Relaxed structures from a DFT study of an N vacancy near the interface of pseudomorphic Al0.5Ga0.5N on GaN(0001)

They can include metastable forms and reference structures, such as a clean host or a free molecule. Learned potentials proposed many of the starting structures, and made any amorphous part.

A periodic cell (Al40Ga120N159, charge +3), relaxed in HSE06:
319
Lattice="12.7344 0 0 0 11.0283 0 0 0 25.6158" pbc="T T T"
N 0.002 1.838 0.738
N 3.18 1.836 0.694
N 6.367 1.839 0.735
N 9.549 1.836 0.69
N 1.589 4.593 0.693
N 4.775 4.596 0.735
N 7.956 4.594 0.688
N 11.144 4.595 0.735
N 3.185 7.354 0.736
N 6.364 7.351 0.688
N 9.552 7.353 0.733
N 12.731 7.352 0.691
N 1.593 10.111 0.739
N 4.771 10.108 0.692
N 7.96 10.11 0.733
N 11.14 10.108 0.692
Ga 4.769 0.916 1.339
Ga 7.963 0.921 1.349
Ga 11.136 0.916 1.339
Ga 3.178 3.672 1.339
Ga 6.372 3.679 1.349
Ga 9.544 3.673 1.335
Ga 1.586 6.43 1.336
Ga 4.78 6.436 1.349
Ga 7.953 6.43 1.335
Ga 11.146 6.436 1.349
Ga 6.362 9.187 1.335
Ga 9.554 9.192 1.349
Ga 12.729 9.187 1.339
Ga 1.596 0.922 1.356
Ga 0.003 3.678 1.353
Ga 3.187 9.193 1.353
N 1.592 0.92 3.319
N 4.771 0.919 3.305
N 7.959 0.919 3.306
N 11.14 0.919 3.305
N 0 3.675 3.314
N 3.181 3.673 3.306
N 6.368 3.677 3.306
N 9.547 3.675 3.298
N 1.589 6.431 3.3
N 4.776 6.434 3.307
N 7.956 6.432 3.298
N 11.142 6.434 3.307
N 3.182 9.191 3.314
N 6.364 9.188 3.298
N 9.55 9.191 3.306
N 12.733 9.189 3.306
Ga 3.184 1.838 3.931
Ga 6.367 1.839 3.92
Ga 9.548 1.84 3.923
Ga 12.732 1.837 3.928
Ga 1.592 4.597 3.923
Ga 4.776 4.595 3.92
Ga 7.959 4.596 3.924
Ga 11.137 4.595 3.92
Ga -0.001 7.35 3.923
Ga 3.182 7.349 3.92
Ga 6.368 7.352 3.924
Ga 9.547 7.351 3.921
Ga 1.589 10.108 3.928
Ga 4.778 10.108 3.923
Ga 7.957 10.108 3.92
Ga 11.139 10.108 3.922
N 0 1.836 5.911
N 3.181 1.837 5.913
N 6.368 1.839 5.888
N 9.547 1.839 5.889
N 1.591 4.598 5.892
N 4.777 4.596 5.889
N 7.958 4.595 5.89
N 11.137 4.596 5.888
N 3.183 7.348 5.889
N 12.732 7.348 5.891
N 6.367 7.352 5.891
N 9.548 7.351 5.888
N 1.59 10.11 5.912
N 4.778 10.107 5.891
N 7.957 10.109 5.888
N 11.138 10.107 5.89
Ga 1.59 0.918 6.51
Ga 4.786 0.914 6.496
Ga 7.957 0.917 6.503
Ga 11.129 0.914 6.495
Ga 3.185 3.688 6.496
Ga 6.368 3.676 6.505
Ga 9.546 3.677 6.505
Ga 12.73 3.688 6.495
Ga 1.591 6.435 6.505
Ga 4.778 6.433 6.504
Ga 7.958 6.432 6.506
Ga 11.136 6.433 6.504
Ga 3.192 9.182 6.495
Ga 6.37 9.188 6.505
Ga 9.544 9.187 6.504
Ga 12.722 9.182 6.495
N 4.789 0.913 8.473
N 7.956 0.915 8.478
N 11.124 0.912 8.471
N 3.186 3.693 8.474
N 6.367 3.675 8.479
N 9.547 3.675 8.476
N 12.729 3.693 8.475
N 1.59 6.434 8.479
N 4.779 6.434 8.479
N 7.957 6.432 8.475
N 11.135 6.433 8.479
N 3.195 9.178 8.475
N 6.367 9.19 8.476
N 9.546 9.188 8.478
N 12.718 9.177 8.472
N 1.59 0.918 8.559
Ga 3.234 1.867 9.031
Ga 12.679 1.866 9.029
Ga 1.589 10.047 9.029
Ga 6.377 1.841 9.091
Ga 9.536 1.842 9.088
Ga 1.592 4.602 9.088
Ga 4.787 4.603 9.092
Ga 7.959 4.599 9.092
Ga 11.126 4.602 9.091
Ga 3.187 7.338 9.092
Ga 12.726 7.338 9.089
Ga 6.373 7.354 9.091
Ga 9.542 7.352 9.094
Ga 4.785 10.104 9.089
Ga 7.956 10.106 9.094
Ga 11.13 10.103 9.088
N 6.364 1.838 11.068
N 9.55 1.84 11.062
N 12.706 1.848 11.066
N 3.204 1.851 11.069
N 1.593 4.594 11.068
N 4.775 4.594 11.069
N 7.96 4.597 11.064
N 11.136 4.591 11.069
N -0.001 7.347 11.065
N 3.179 7.348 11.071
N 6.371 7.356 11.061
N 9.544 7.352 11.066
N 1.585 10.079 11.067
N 4.775 10.111 11.067
N 7.954 10.106 11.067
N 11.142 10.109 11.067
Ga 1.588 0.917 11.151
Ga 4.792 0.909 11.68
Ga 7.958 0.913 11.67
Ga 11.118 0.908 11.673
Ga 3.186 3.696 11.681
Ga 6.374 3.679 11.68
Ga 9.541 3.675 11.691
Ga 12.731 3.695 11.666
Ga 1.588 6.434 11.693
Ga 4.787 6.438 11.669
Ga 7.955 6.432 11.697
Ga 11.13 6.434 11.672
Ga 3.2 9.181 11.666
Ga 6.371 9.185 11.697
Ga 9.541 9.185 11.686
Ga 12.711 9.174 11.674
N 7.99 0.919 13.634
N 0.035 3.701 13.638
N 6.401 3.692 13.648
N 4.821 6.468 13.635
N 11.154 6.451 13.636
N 3.221 9.21 13.638
N 9.582 9.21 13.648
N 4.765 0.9 13.664
N 11.095 0.893 13.663
N 3.167 3.685 13.666
N 9.519 3.651 13.673
N 1.56 6.412 13.676
N 7.927 6.418 13.672
N 6.332 9.18 13.673
N 12.687 9.154 13.664
Ga 6.438 1.847 14.277
Al 9.496 1.839 14.26
Al 1.596 4.601 14.277
Al 7.96 4.605 14.261
Ga 11.095 4.639 14.278
Ga 4.834 4.655 14.278
Ga 3.212 7.301 14.278
Al 12.703 7.296 14.261
Al 6.38 7.365 14.261
Ga 9.536 7.36 14.276
Al 4.79 10.107 14.276
Ga 7.959 10.099 14.277
Al 11.121 10.096 14.277
Ga 12.383 2.038 14.398
Al 3.569 2.063 14.397
Ga 1.587 9.704 14.399
N 3.151 1.822 16.145
N 9.521 1.816 16.148
N 12.7 7.337 16.149
N 0.027 1.856 16.222
N 6.392 1.854 16.224
N 1.559 4.581 16.158
N 4.802 4.611 16.224
N 7.927 4.574 16.151
N 11.174 4.609 16.223
N 6.335 7.333 16.152
N 3.212 7.374 16.224
N 9.579 7.367 16.227
N 1.619 10.124 16.222
N 4.744 10.091 16.158
N 7.987 10.126 16.228
N 11.107 10.089 16.158
Al 1.6 0.925 16.802
Ga 4.796 0.889 16.848
Al 7.965 0.915 16.816
Ga 11.098 0.888 16.85
Al 0.009 3.714 16.838
Ga 3.17 3.711 16.848
Al 6.379 3.682 16.815
Ga 9.535 3.672 16.821
Ga 1.581 6.438 16.825
Al 4.79 6.442 16.817
Ga 7.949 6.425 16.816
Al 11.139 6.438 16.816
Al 3.223 9.184 16.838
Ga 6.369 9.177 16.821
Al 9.544 9.185 16.814
Ga 12.684 9.169 16.85
N 1.625 0.939 18.672
N 7.993 0.94 18.695
N 0.035 3.695 18.702
N 6.4 3.696 18.694
N 4.807 6.453 18.695
N 11.178 6.452 18.694
N 3.216 9.211 18.702
N 9.585 9.21 18.695
N 4.742 0.901 18.77
N 11.112 0.9 18.772
N 3.151 3.658 18.77
N 9.52 3.657 18.762
N 1.56 6.416 18.764
N 7.927 6.415 18.761
N 6.334 9.173 18.764
N 12.703 9.173 18.772
Al 7.952 4.594 19.349
Ga 0.01 1.843 19.36
Al 3.176 1.834 19.354
Ga 6.381 1.848 19.36
Al 9.539 1.838 19.357
Al 1.584 4.595 19.361
Ga 4.791 4.603 19.36
Ga 11.145 4.602 19.359
Al 6.362 7.348 19.351
Al 12.726 7.343 19.358
Ga 3.193 7.353 19.362
Ga 9.557 7.356 19.354
Ga 1.601 10.116 19.361
Al 4.773 10.102 19.36
Ga 7.967 10.114 19.355
Al 11.129 10.102 19.362
N 3.145 1.817 21.23
N 9.515 1.818 21.234
N 1.556 4.576 21.236
N 7.923 4.574 21.23
N 6.331 7.332 21.231
N 12.699 7.332 21.235
N 4.739 10.089 21.235
N 11.107 10.089 21.237
N 0.032 1.855 21.3
N 6.396 1.856 21.302
N 4.804 4.612 21.302
N 11.173 4.612 21.302
N 3.212 7.37 21.303
N 9.581 7.369 21.299
N 1.621 10.129 21.3
N 7.989 10.127 21.301
Al 1.597 0.923 21.889
Ga 4.764 0.913 21.885
Al 7.964 0.921 21.884
Ga 11.13 0.913 21.886
Al 0.005 3.68 21.885
Ga 3.173 3.67 21.886
Al 6.373 3.68 21.884
Ga 9.538 3.671 21.884
Ga 1.58 6.428 21.888
Al 4.782 6.437 21.884
Ga 7.948 6.427 21.881
Al 11.147 6.437 21.884
Al 3.189 9.194 21.886
Ga 6.357 9.183 21.884
Al 9.554 9.192 21.884
Ga 12.723 9.184 21.887
N 1.626 0.939 23.773
N 4.74 0.9 23.832
N 7.993 0.939 23.77
N 11.109 0.9 23.832
N 0.034 3.695 23.771
N 3.149 3.656 23.832
N 6.401 3.696 23.769
N 9.516 3.657 23.831
N 1.557 6.413 23.834
N 7.924 6.413 23.829
N 4.809 6.453 23.77
N 11.177 6.453 23.77
N 3.217 9.211 23.771
N 6.332 9.171 23.831
N 9.585 9.21 23.77
N 12.701 9.171 23.833
Ga 0.005 1.841 24.406
Al 3.179 1.836 24.413
Ga 6.372 1.841 24.402
Al 9.546 1.836 24.41
Al 1.587 4.592 24.412
Ga 4.78 4.598 24.402
Al 7.954 4.593 24.409
Ga 11.147 4.598 24.402
Al 6.363 7.35 24.409
Al 12.729 7.35 24.412
Ga 3.189 7.356 24.404
Ga 9.555 7.355 24.401
Ga 1.597 10.113 24.406
Al 4.771 10.107 24.411
Ga 7.964 10.112 24.401
Al 11.138 10.107 24.412

A periodic cell (Al40Ga120N159, charge +2, net moment 1 μB), relaxed in HSE06:
319
Lattice="12.7344 0 0 0 11.0283 0 0 0 25.6158" pbc="T T T"
N 0.001 1.839 0.733
N 3.18 1.837 0.688
N 6.368 1.839 0.731
N 9.548 1.837 0.686
N 1.589 4.593 0.688
N 4.776 4.596 0.731
N 7.956 4.594 0.685
N 11.144 4.596 0.731
N 3.185 7.354 0.732
N 6.364 7.351 0.685
N 9.552 7.353 0.73
N 12.732 7.351 0.687
N 1.593 10.111 0.733
N 4.772 10.108 0.687
N 7.96 10.11 0.73
N 11.14 10.108 0.687
Ga 4.769 0.916 1.337
Ga 7.963 0.922 1.348
Ga 11.136 0.916 1.336
Ga 3.178 3.673 1.337
Ga 6.371 3.679 1.348
Ga 9.544 3.673 1.335
Ga 1.586 6.43 1.335
Ga 4.78 6.436 1.349
Ga 7.953 6.43 1.335
Ga 11.146 6.436 1.348
Ga 6.361 9.187 1.335
Ga 9.554 9.193 1.348
Ga 12.728 9.187 1.337
Ga 1.596 0.922 1.352
Ga 0.004 3.679 1.35
Ga 3.188 9.193 1.35
N 1.592 0.92 3.312
N 4.771 0.918 3.301
N 7.959 0.919 3.306
N 11.139 0.918 3.301
N 0 3.676 3.309
N 3.18 3.674 3.301
N 6.368 3.677 3.306
N 9.547 3.675 3.297
N 1.588 6.431 3.299
N 4.776 6.434 3.306
N 7.955 6.432 3.297
N 11.143 6.434 3.306
N 3.183 9.191 3.309
N 6.364 9.189 3.298
N 9.551 9.191 3.305
N 12.732 9.189 3.301
Ga 3.184 1.838 3.931
Ga 6.366 1.838 3.924
Ga 9.549 1.839 3.927
Ga 12.731 1.837 3.927
Ga 1.591 4.596 3.928
Ga 4.774 4.595 3.925
Ga 7.958 4.596 3.928
Ga 11.139 4.595 3.924
Ga -0.001 7.351 3.927
Ga 3.182 7.35 3.924
Ga 6.367 7.352 3.928
Ga 9.548 7.351 3.924
Ga 1.589 10.108 3.927
Ga 4.776 10.109 3.928
Ga 7.956 10.108 3.924
Ga 11.14 10.108 3.927
N 3.182 1.837 5.902
N 6.365 1.838 5.891
N 9.548 1.838 5.892
N 12.732 1.837 5.9
N 1.591 4.596 5.894
N 4.774 4.595 5.891
N 7.957 4.595 5.891
N 11.139 4.595 5.89
N 3.182 7.35 5.891
N 12.732 7.35 5.893
N 6.366 7.352 5.892
N 9.548 7.351 5.889
N 1.589 10.108 5.901
N 4.775 10.108 5.893
N 7.957 10.108 5.89
N 11.139 10.108 5.892
Ga 1.589 0.918 6.511
Ga 4.779 0.917 6.508
Ga 7.956 0.917 6.511
Ga 11.134 0.916 6.506
Ga 3.184 3.681 6.508
Ga 6.367 3.676 6.512
Ga 9.547 3.676 6.512
Ga 12.73 3.681 6.506
Ga 1.59 6.434 6.512
Ga 4.776 6.433 6.512
Ga 7.957 6.432 6.512
Ga 11.137 6.432 6.511
Ga 3.186 9.186 6.507
Ga 6.368 9.188 6.512
Ga 9.545 9.187 6.511
Ga 12.727 9.186 6.506
N 1.589 0.918 8.511
N 4.778 0.917 8.482
N 7.955 0.916 8.481
N 11.133 0.915 8.478
N 3.183 3.681 8.482
N 6.366 3.675 8.482
N 9.547 3.675 8.479
N 12.73 3.682 8.482
N 1.59 6.433 8.481
N 4.775 6.433 8.482
N 7.957 6.432 8.478
N 11.137 6.432 8.481
N 3.186 9.185 8.482
N 6.365 9.189 8.479
N 9.546 9.188 8.48
N 12.726 9.184 8.479
Ga 3.202 1.849 9.066
Ga 6.371 1.84 9.101
Ga 9.541 1.84 9.097
Ga 12.708 1.848 9.063
Ga 1.591 4.599 9.097
Ga 4.78 4.598 9.101
Ga 7.958 4.598 9.1
Ga 11.131 4.598 9.1
Ga 3.183 7.344 9.101
Ga 12.729 7.344 9.097
Ga 6.369 7.353 9.1
Ga 9.544 7.351 9.102
Ga 1.587 10.082 9.063
Ga 4.78 10.106 9.098
Ga 7.955 10.107 9.102
Ga 11.134 10.105 9.095
N 3.189 1.842 11.085
N 6.362 1.838 11.073
N 9.549 1.839 11.066
N 12.715 1.841 11.077
N 1.592 4.595 11.07
N 4.773 4.593 11.073
N 7.96 4.596 11.067
N 11.137 4.59 11.073
N -0.001 7.349 11.067
N 3.178 7.35 11.074
N 9.545 7.35 11.071
N 6.369 7.354 11.066
N 1.584 10.091 11.078
N 4.775 10.11 11.069
N 7.954 10.107 11.071
N 11.14 10.108 11.067
Ga 1.583 0.914 11.419
Ga 4.789 0.909 11.693
Ga 7.958 0.916 11.685
Ga 11.118 0.907 11.689
Ga 3.183 3.694 11.693
Ga 6.372 3.679 11.69
Ga 9.542 3.675 11.701
Ga 12.732 3.692 11.681
Ga 1.587 6.434 11.701
Ga 4.782 6.437 11.684
Ga 7.955 6.431 11.704
Ga 11.135 6.433 11.686
Ga 3.198 9.182 11.681
Ga 6.369 9.185 11.703
Ga 9.542 9.185 11.692
Ga 12.711 9.175 11.689
N 7.992 0.928 13.645
N 0.039 3.689 13.645
N 11.167 6.447 13.647
N 4.809 6.463 13.646
N 3.212 9.218 13.645
N 4.756 0.901 13.67
N 11.104 0.893 13.668
N 3.16 3.673 13.671
N 6.4 3.695 13.652
N 9.521 3.655 13.676
N 1.561 6.412 13.677
N 7.927 6.417 13.675
N 6.332 9.178 13.676
N 9.58 9.207 13.651
N 12.692 9.164 13.668
Ga 6.412 1.849 14.28
Al 9.522 1.842 14.264
Ga 12.561 1.928 14.332
Al 3.409 1.97 14.338
Al 1.593 4.599 14.272
Ga 4.813 4.632 14.28
Al 7.96 4.602 14.262
Ga 11.119 4.614 14.28
Ga 3.194 7.328 14.28
Al 12.72 7.32 14.265
Al 6.373 7.36 14.262
Ga 9.545 7.354 14.277
Ga 1.581 9.912 14.332
Al 4.784 10.107 14.272
Ga 7.96 10.104 14.277
Al 11.126 10.098 14.271
N 3.152 1.821 16.149
N 9.521 1.818 16.153
N 0.031 1.853 16.222
N 6.395 1.855 16.229
N 1.56 4.579 16.157
N 4.803 4.613 16.229
N 7.928 4.575 16.154
N 11.174 4.61 16.227
N 6.335 7.334 16.154
N 12.701 7.335 16.153
N 3.212 7.373 16.228
N 9.58 7.367 16.229
N 1.619 10.129 16.222
N 4.743 10.092 16.157
N 7.987 10.126 16.23
N 11.109 10.09 16.156
Al 1.599 0.924 16.801
Ga 4.788 0.899 16.831
Al 7.966 0.918 16.81
Ga 11.112 0.899 16.829
Al 0.008 3.7 16.819
Ga 3.173 3.698 16.831
Al 6.377 3.682 16.81
Ga 9.538 3.672 16.815
Ga 1.581 6.435 16.818
Al 4.786 6.441 16.811
Ga 7.949 6.427 16.812
Al 11.143 6.437 16.809
Al 3.208 9.188 16.819
Ga 6.365 9.18 16.814
Al 9.549 9.188 16.808
Ga 12.7 9.175 16.829
N 1.627 0.94 18.679
N 7.993 0.94 18.694
N 0.035 3.694 18.695
N 6.4 3.696 18.694
N 4.808 6.454 18.694
N 11.178 6.452 18.693
N 3.216 9.212 18.695
N 9.585 9.21 18.693
N 4.743 0.902 18.765
N 11.113 0.901 18.765
N 3.152 3.658 18.765
N 9.52 3.658 18.762
N 1.56 6.415 18.762
N 7.927 6.415 18.761
N 6.335 9.173 18.762
N 12.704 9.173 18.765
Ga 0.01 1.843 19.35
Al 3.177 1.835 19.346
Ga 6.38 1.846 19.35
Al 9.542 1.837 19.346
Al 1.585 4.594 19.349
Al 7.953 4.593 19.343
Ga 11.148 4.601 19.348
Al 6.362 7.349 19.343
Al 12.727 7.346 19.347
Ga 9.558 7.357 19.346
Al 4.771 10.104 19.348
Ga 7.968 10.114 19.347
Al 11.133 10.104 19.349
Ga 4.788 4.603 19.35
Ga 3.192 7.356 19.35
Ga 1.601 10.116 19.35
N 3.147 1.817 21.227
N 9.516 1.818 21.229
N 1.557 4.575 21.23
N 7.924 4.575 21.227
N 6.332 7.332 21.228
N 12.7 7.333 21.229
N 4.74 10.089 21.23
N 11.108 10.089 21.23
N 0.032 1.855 21.296
N 6.397 1.856 21.298
N 4.805 4.613 21.298
N 11.173 4.612 21.297
N 3.213 7.371 21.298
N 9.581 7.37 21.297
N 1.622 10.129 21.296
N 7.989 10.127 21.297
Al 1.597 0.923 21.879
Ga 4.765 0.913 21.877
Al 7.965 0.922 21.876
Ga 11.131 0.913 21.877
Al 0.005 3.68 21.877
Ga 3.173 3.67 21.877
Al 6.373 3.68 21.876
Ga 9.54 3.671 21.875
Ga 1.581 6.428 21.878
Al 4.781 6.437 21.876
Ga 7.948 6.427 21.874
Al 11.147 6.437 21.876
Al 3.189 9.194 21.877
Ga 6.357 9.184 21.875
Al 9.555 9.193 21.876
Ga 12.723 9.184 21.877
N 1.626 0.939 23.767
N 4.74 0.9 23.827
N 7.993 0.94 23.765
N 11.109 0.9 23.828
N 0.035 3.696 23.766
N 3.149 3.656 23.828
N 6.402 3.696 23.765
N 9.517 3.657 23.827
N 1.558 6.413 23.828
N 7.925 6.414 23.826
N 4.809 6.454 23.765
N 11.177 6.453 23.765
N 3.217 9.211 23.766
N 6.332 9.171 23.827
N 9.586 9.211 23.765
N 12.701 9.171 23.828
Ga 0.005 1.841 24.399
Al 3.179 1.836 24.407
Ga 6.372 1.841 24.397
Al 9.546 1.836 24.405
Al 1.587 4.593 24.406
Ga 4.78 4.598 24.397
Al 7.955 4.593 24.404
Ga 11.148 4.598 24.397
Ga 3.189 7.356 24.398
Al 6.363 7.35 24.404
Ga 9.556 7.355 24.396
Al 12.73 7.35 24.406
Ga 1.597 10.113 24.399
Al 4.771 10.107 24.406
Ga 7.964 10.112 24.396
Al 11.138 10.107 24.406

A periodic cell (Al40Ga120N159, charge +1), relaxed in HSE06:
319
Lattice="12.7344 0 0 0 11.0283 0 0 0 25.6158" pbc="T T T"
N 0.001 1.84 0.727
N 3.181 1.837 0.683
N 6.368 1.84 0.727
N 9.548 1.837 0.682
N 1.589 4.594 0.683
N 4.776 4.596 0.727
N 7.956 4.594 0.682
N 11.144 4.596 0.726
N 3.184 7.354 0.727
N 6.364 7.352 0.682
N 9.552 7.354 0.726
N 12.732 7.351 0.682
N 1.593 10.111 0.728
N 4.772 10.109 0.682
N 7.96 10.111 0.726
N 11.14 10.108 0.682
Ga 1.596 0.922 1.349
Ga 4.769 0.917 1.335
Ga 7.963 0.922 1.347
Ga 11.136 0.917 1.334
Ga 0.004 3.679 1.348
Ga 3.178 3.674 1.335
Ga 6.371 3.679 1.348
Ga 9.545 3.674 1.334
Ga 1.586 6.431 1.335
Ga 4.779 6.436 1.348
Ga 7.953 6.431 1.333
Ga 11.147 6.436 1.347
Ga 3.188 9.194 1.348
Ga 6.361 9.188 1.334
Ga 9.555 9.193 1.347
Ga 12.728 9.188 1.334
N 1.592 0.92 3.307
N 4.771 0.918 3.298
N 7.959 0.92 3.305
N 11.139 0.918 3.297
N 0.001 3.677 3.306
N 3.18 3.675 3.298
N 6.367 3.677 3.305
N 9.547 3.675 3.296
N 1.588 6.431 3.298
N 4.775 6.434 3.305
N 7.955 6.432 3.295
N 11.143 6.434 3.304
N 3.184 9.191 3.306
N 6.363 9.189 3.297
N 9.551 9.191 3.304
N 12.731 9.189 3.297
Ga 3.183 1.839 3.933
Ga 6.364 1.837 3.929
Ga 9.55 1.839 3.931
Ga 12.731 1.837 3.929
Ga 1.591 4.595 3.933
Ga 4.772 4.594 3.929
Ga 7.958 4.596 3.931
Ga 11.14 4.594 3.928
Ga -0.001 7.352 3.932
Ga 3.181 7.352 3.929
Ga 6.366 7.353 3.931
Ga 9.548 7.351 3.927
Ga 1.589 10.108 3.929
Ga 4.774 10.11 3.933
Ga 7.956 10.108 3.927
Ga 11.142 10.11 3.932
N 3.181 1.837 5.897
N 6.363 1.837 5.894
N 9.548 1.837 5.894
N 12.732 1.837 5.894
N 1.59 4.594 5.897
N 4.771 4.594 5.894
N 7.957 4.594 5.892
N 11.14 4.594 5.892
N 3.181 7.352 5.893
N 6.365 7.352 5.892
N 9.548 7.351 5.89
N 12.732 7.352 5.894
N 1.589 10.109 5.894
N 4.772 10.11 5.896
N 7.956 10.108 5.89
N 11.14 10.109 5.894
Ga 1.588 0.918 6.519
Ga 4.772 0.919 6.523
Ga 7.955 0.918 6.519
Ga 11.139 0.918 6.519
Ga 3.182 3.675 6.524
Ga 6.365 3.676 6.519
Ga 9.548 3.676 6.519
Ga 12.731 3.675 6.52
Ga 1.59 6.433 6.519
Ga 4.773 6.433 6.519
Ga 7.957 6.433 6.518
Ga 11.139 6.432 6.518
Ga 3.18 9.189 6.52
Ga 6.365 9.189 6.519
Ga 9.547 9.188 6.518
Ga 12.731 9.189 6.52
N 1.587 0.917 8.492
N 4.768 0.92 8.492
N 7.954 0.918 8.484
N 11.14 0.918 8.486
N 3.18 3.671 8.493
N 6.364 3.676 8.485
N 9.548 3.675 8.481
N 12.731 3.673 8.49
N 1.589 6.432 8.483
N 4.771 6.432 8.485
N 7.956 6.432 8.48
N 11.139 6.431 8.483
N 3.178 9.191 8.49
N 6.363 9.19 8.481
N 9.546 9.188 8.482
N 12.732 9.19 8.486
Ga 3.176 1.835 9.113
Ga 6.364 1.838 9.11
Ga 9.546 1.839 9.106
Ga 12.728 1.835 9.107
Ga 1.589 4.596 9.108
Ga 4.774 4.595 9.111
Ga 7.957 4.596 9.107
Ga 11.136 4.594 9.11
Ga 3.179 7.35 9.11
Ga 9.546 7.35 9.11
Ga 12.731 7.349 9.106
Ga 6.366 7.352 9.107
Ga 1.585 10.107 9.107
Ga 4.775 10.107 9.108
Ga 7.954 10.107 9.11
Ga 11.136 10.107 9.105
N 3.166 1.83 11.109
N 6.359 1.837 11.077
N 9.549 1.839 11.069
N 12.729 1.831 11.093
N 1.591 4.596 11.072
N 4.769 4.593 11.078
N 7.959 4.595 11.07
N 11.139 4.59 11.077
N 9.546 7.347 11.074
N -0.001 7.351 11.069
N 3.177 7.353 11.078
N 6.367 7.353 11.069
N 1.582 10.11 11.093
N 4.774 10.11 11.072
N 7.953 10.107 11.074
N 11.138 10.107 11.068
Ga 1.574 0.91 11.696
Ga 4.778 0.912 11.702
Ga 7.958 0.917 11.694
Ga 11.125 0.909 11.701
Ga 0 3.681 11.693
Ga 3.178 3.684 11.703
Ga 6.369 3.679 11.697
Ga 9.545 3.674 11.707
Ga 1.586 6.434 11.707
Ga 4.776 6.437 11.694
Ga 7.954 6.431 11.709
Ga 11.139 6.431 11.696
Ga 3.187 9.19 11.693
Ga 6.365 9.186 11.708
Ga 9.545 9.186 11.697
Ga 12.716 9.181 11.702
N 4.749 0.903 13.676
N 7.994 0.934 13.652
N 11.115 0.894 13.673
N 0.047 3.672 13.652
N 3.155 3.665 13.677
N 6.398 3.697 13.655
N 9.523 3.656 13.678
N 1.561 6.415 13.678
N 7.927 6.417 13.678
N 11.177 6.444 13.654
N 4.8 6.465 13.653
N 3.201 9.234 13.652
N 6.332 9.177 13.678
N 9.579 9.204 13.653
N 12.698 9.176 13.673
Ga 6.396 1.848 14.278
Al 9.547 1.84 14.262
Ga 12.718 1.829 14.265
Al 3.308 1.912 14.297
Al 1.591 4.599 14.266
Ga 4.796 4.621 14.278
Al 7.962 4.599 14.262
Ga 11.142 4.592 14.276
Ga 9.552 7.349 14.275
Al 12.731 7.344 14.262
Ga 3.179 7.357 14.277
Al 6.368 7.357 14.261
Ga 1.573 10.099 14.265
Al 4.777 10.109 14.266
Ga 7.961 10.107 14.276
Al 11.131 10.102 14.262
N 3.15 1.82 16.143
N 0.042 1.848 16.207
N 9.523 1.819 16.154
N 6.397 1.857 16.23
N 1.562 4.58 16.154
N 4.804 4.615 16.23
N 7.929 4.576 16.155
N 11.176 4.609 16.227
N 6.335 7.335 16.155
N 12.704 7.337 16.154
N 3.211 7.375 16.228
N 9.581 7.368 16.23
N 1.62 10.142 16.207
N 4.745 10.094 16.155
N 7.988 10.127 16.23
N 11.109 10.09 16.153
Al 1.599 0.924 16.8
Ga 4.78 0.906 16.814
Al 7.968 0.921 16.802
Ga 11.13 0.908 16.803
Al 0.009 3.684 16.795
Ga 3.174 3.689 16.814
Al 6.376 3.683 16.803
Ga 9.543 3.672 16.806
Ga 1.582 6.434 16.807
Al 4.782 6.443 16.802
Ga 7.951 6.428 16.805
Al 11.148 6.437 16.799
Al 3.194 9.197 16.796
Ga 6.362 9.184 16.807
Al 9.554 9.191 16.8
Ga 12.718 9.185 16.803
N 1.629 0.941 18.684
N 7.995 0.94 18.691
N 0.036 3.693 18.684
N 6.402 3.698 18.692
N 4.809 6.456 18.691
N 11.179 6.453 18.689
N 3.215 9.214 18.684
N 9.586 9.211 18.69
N 4.744 0.904 18.759
N 11.116 0.903 18.754
N 3.153 3.658 18.759
N 9.521 3.659 18.759
N 1.561 6.416 18.759
N 7.928 6.416 18.76
N 6.335 9.174 18.76
N 12.707 9.175 18.754
Ga 0.01 1.844 19.338
Al 3.179 1.836 19.338
Ga 6.379 1.846 19.338
Al 9.547 1.837 19.334
Al 1.585 4.593 19.335
Ga 4.787 4.603 19.339
Al 7.955 4.594 19.335
Ga 11.153 4.601 19.334
Al 12.729 7.35 19.333
Ga 3.192 7.36 19.336
Al 6.362 7.35 19.335
Ga 9.56 7.358 19.336
Ga 1.601 10.116 19.338
Al 4.769 10.106 19.335
Ga 7.969 10.115 19.337
Al 11.137 10.107 19.333
N 3.149 1.819 21.224
N 9.518 1.818 21.222
N 1.557 4.576 21.222
N 7.925 4.576 21.224
N 6.332 7.333 21.224
N 12.7 7.334 21.222
N 4.74 10.09 21.223
N 11.109 10.091 21.221
N 0.032 1.857 21.291
N 6.398 1.857 21.293
N 4.806 4.614 21.293
N 11.175 4.613 21.291
N 3.214 7.372 21.291
N 9.582 7.371 21.292
N 1.623 10.129 21.292
N 7.99 10.128 21.293
Al 1.598 0.924 21.869
Ga 4.766 0.914 21.867
Al 7.966 0.923 21.867
Ga 11.133 0.914 21.867
Al 0.006 3.681 21.868
Ga 3.174 3.672 21.868
Al 6.373 3.681 21.868
Ga 9.542 3.671 21.866
Ga 1.582 6.429 21.866
Al 4.781 6.438 21.867
Ga 7.949 6.428 21.866
Al 11.149 6.437 21.866
Al 3.189 9.195 21.868
Ga 6.357 9.185 21.866
Al 9.557 9.194 21.866
Ga 12.724 9.186 21.867
N 1.627 0.94 23.761
N 4.741 0.9 23.822
N 7.994 0.941 23.76
N 11.109 0.9 23.822
N 0.035 3.697 23.76
N 3.15 3.657 23.822
N 6.402 3.697 23.76
N 9.517 3.657 23.821
N 1.558 6.414 23.821
N 7.925 6.415 23.822
N 4.81 6.455 23.76
N 11.178 6.454 23.759
N 3.218 9.212 23.76
N 6.333 9.172 23.822
N 9.586 9.212 23.759
N 12.701 9.172 23.822
Ga 0.005 1.842 24.392
Al 3.18 1.837 24.401
Ga 6.373 1.842 24.391
Al 9.547 1.837 24.399
Al 1.588 4.594 24.4
Ga 4.781 4.599 24.391
Al 7.955 4.594 24.399
Ga 11.148 4.599 24.391
Ga 3.189 7.356 24.391
Al 6.363 7.351 24.399
Ga 9.556 7.356 24.39
Al 12.731 7.351 24.399
Ga 1.597 10.113 24.392
Al 4.771 10.108 24.4
Ga 7.965 10.113 24.39
Al 11.139 10.108 24.399
